{"compound": "TaRh9Sn2 intermetallic", "space_group": "P4/mmm", "method": "r2SCAN", "ρλ along the worst axis [×10⁻¹⁶ Ω m²]": 18.0}
{"compound": "V3Cr3Mn2", "space_group": "Pmmm", "method": "r2SCAN", "ρλ along the worst axis [×10⁻¹⁶ Ω m²]": 16.2, "spin polarisation of the current [%]": -2}
{"compound": "nickel telluride (Ni2Te3)", "space_group": "R-3m", "method": "r2SCAN+rVV10", "ρλ along the worst axis [×10⁻¹⁶ Ω m²]": 29.6}
{"compound": "Ba2CuGa3Sn4 intermetallic", "space_group": "P-4m2", "method": "r2SCAN", "ρλ along the worst axis [×10⁻¹⁶ Ω m²]": 129}